Calculations on La6NiW2O13Cl5 (space group P-1) with r²SCAN+rVV10 yield an energy of formation of -3.10 eV/atom.